{"compound": "the gas-phase reaction Rh(MeCp)(cod) + NH3 → Rh(NH2)(cod) + MeCpH", "system": "cod: 1,5-cyclooctadiene", "method": "ωB97M-V//PBE0-D3(BJ)", "remark": "not checked against measurements; the saddle lies below the separated products; the barrier from the reactants' complex may be much higher", "activation enthalpy at 298 K (one step, from separated reactants) [kJ/mol]": 153.7, "Gibbs energy of activation at 298 K and 1 bar (one step, from separated reactants) [kJ/mol]": 200, "Gibbs energy of activation at 500 K and 1 bar (one step, from separated reactants) [kJ/mol]": 233, "Gibbs energy of activation at 700 K and 1 bar (one step, from separated reactants) [kJ/mol]": 265}
{"compound": "the gas-phase ligand exchange Pt(MeCp)(CH3)3 + AlCl3 → Pt(MeCp)(CH3)2Cl + Al(CH3)Cl2", "method": "PBE0-D3(BJ)//ωB97X-D3(BJ)", "remark": "not checked against measurements; the saddle lies below the separated products", "activation enthalpy at 298 K (from separated reactants, singlet path) [kJ/mol]": 50.3}
{"compound": "gas-phase reaction Te(OMe)2 + H2O → Te(OH)(OMe) + MeOH", "method": "r²SCAN-D4//PBE0-D3(BJ)", "remark": "not checked against measurements; the barrier from the reactants' complex may be much higher", "activation enthalpy at 298 K (one step, from separated reactants) [kJ/mol]": 33.7}
{"compound": "gas-phase reaction AlH(N(CH3)2)2 → AlH2(N(CH3)2) + CH3NCH2", "method": "ωB97M-V//PBE0-D3(BJ)", "remark": "this method missed its lab check on main-group barriers", "activation enthalpy at 298 K (one step) [kJ/mol]": 178.7}